DFT results

- ferroelectric Pca2_1 Hf0.5Zr0.5O2(001) film sandwiched between O-terminated RuO2(100) electrodes under short-circuit conditions, 8 cation planes thick, ordered alloy, rutile RuO2 strained to fit the film, abrupt single-domain model, polarization counted from cubic fluorite, with 1 O removed for each outermost cation at its top interface, polarized away from the top interface: r²SCAN+rVV10 (remark: not checked against measurements; an electrode reconstructed; sensitive to spin; sensitive to spin in the reference capacitor; the reference film became distorted at an interface) change in the top electron barrier on going from the stoichiometric to the off-stoichiometric interface -1.50 eV
- Al2Au (space group Fm-3m), aluminum-site potassium (KAl), element-rich limits at μ_i = μ_i(pure element) or where a vacancy formation energy reaches zero, other compounds neglected: optB86b-vdW on r²SCAN geometries (remark: not checked against measurements; may not be converged with the cell's size) heat of solution of bulk potassium at the Au-rich limit 2.33 eV, heat of solution of bulk potassium at the Al-rich limit 2.99 eV
- amorphous In-Ga oxide (In:Ga = 1:2), defect-free, quenched sample 8: r²SCAN ΔSCF (remark: such values missed their lab check; a learned potential made the glass) change in the mean O 1s − In 3d binding energy difference relative to crystalline In2O3 0.21 eV, shift in mean XPS binding energy difference (O 1s − Ga 2p), referenced to crystalline β-phase Ga2O3 -0.13 eV
- Ga on As's site near the interface of HfO2 on GaAs(110), 3.1 Å into the GaAs from interface 1, the upper (110) face of GaAs against HfO2, at a site bonded to 4 Ga: HSE06 hybrid DFT (remark: one site in one model; includes a wider rearrangement of the stack; not converged with the cell's size; this method missed its lab check; includes rebonding) total mass-weighted displacement, +2/0 20.7 amu^½ Å
- Ru(0001) surface with a monolayer of hydrogen adsorbed at fcc hollow sites, surface Ru atom (bonded to 3 H and 9 Ru, and to B of the adsorbate; 0.1 Å above the adsorbate-free surface's top heavy atom; one of 3 alike) beside intact adsorbed BH3, surface concentration Γ = 0.99 nm⁻²: PBEsol ΔSCF on r²SCAN+rVV10 geometries (remark: its lab check passed, but had no case like this; a bond of the surface opens) BE(Ru 3d5/2) relative to the Fermi edge with single-line experimental calibration 280.04 eV, Ru 3d5/2 CLS relative to the substrate component 0.04 eV
- a parallel bilayer of GeI2 midway between AbC AbC and AbC BcA stacking, sites lettered from the bottom, anions in capitals: rev-vdW-DF2 in Quantum ESPRESSO on VASP's geometries (remark: not checked against measurements; sensitive to the choice of valence shells) E_rel (reference: AbC AbC stacking) 18.60 meV per unit cell
- NTi2 (space group P4_2/mnm), anti-rutile-type structure, in tension along [100], other stresses relaxed: RPBE true stress in tension at 1% strain 1.62 GPa, true stress in tension at 2.5% strain 4.13 GPa, true stress in tension at 5% strain 8.34 GPa, true stress in tension at 7.5% strain 12.4 GPa, true stress in tension at 10% strain 16.0 GPa, true stress in tension at 12.5% strain 19.0 GPa
- gaseous Al2(tBu)4(C2H5N2)(NH2) (C2H5N2 has SMILES C=N[N-]C), from the P21/c polymorph, 4 formula units per primitive cell: rev-vdW-DF2 μ 1.52 D, average length of the Al–N bonds 1.962 Å, average length of the Al–C bonds 2.016 Å